monoclinic ZrO2 [#14], Zr-site Sb, charge 0, spin 1/2, about C1 symmetry, nucleus: Zr with 7 O at 2.05 to 2.28 Å, 3.89 Å from the atom with the most spin by HSE06 (remark: this charge is never the stable one; the isotropic part is numerically unsure by about 3 MHz; the isotropic part lacks core polarization) => isotropic hyperfine parameter a for zirconium-91 -5.83 MHz
ordered Hf0.5Zr0.5O2 [#7], C–vacancy complex (C_O–V_O), polar orthorhombic phase, Hf and Zr in alternate (001) planes, charge -1, spin 1/2, on the O site with 1 Hf and 2 Zr at a mean 2.11 Å and the O site with 2 Hf and 2 Zr at a mean 2.19 Å, about C1 symmetry, nucleus: Zr with 6 O at 2.11 to 2.23 Å, with the most spin by r2SCAN on HSE06 geometries (remark: this charge is never the stable one; the isotropic part is numerically unsure by about 3 MHz; the isotropic part lacks core polarization; in a test radical the isotropic part was over 25% off the all-electron value) => isotropic hyperfine parameter a for zirconium-91 -155 MHz
zircon-type ZrSiO4, Zr-site vacancy, charge -3, spin 1/2, about Cs symmetry, nucleus: Zr with 8 O at 2.13 to 2.28 Å, 4.59 Å from the atom with the most spin by DD-PBE0 on HSE06 geometries (remark: this charge is never the stable one; the state is in doubt; the isotropic part is numerically unsure by about 3 MHz; the isotropic part lacks core polarization) => isotropic hyperfine parameter a for zirconium-91 0.90 MHz